Calculated properties

r²SCAN gives a rhodium substitutional on aluminum (RhAl) in YAl<sub>3</sub>N<sub>4</sub> (space group Cm) (an ordered alloy, on the 2a site with 4 N neighbours at a mean 1.95 Å) (remark: this charge state isn't settled) a distance from the Rh atom to its nearest neighbour, N (charge 0) of 1.98 Å, a displacement of the Rh atom from the lattice site (charge 0) of 0.20 Å, a distance from the Rh atom to its nearest neighbour, N (charge -1) of 2.11 Å, a displacement of the Rh atom from the lattice site (charge -1) of 0.11 Å, a distance from the Rh atom to its nearest neighbour, N (charge -2) of 2.12 Å and a displacement of the Rh atom from the lattice site (charge -2) of 0.09 Å.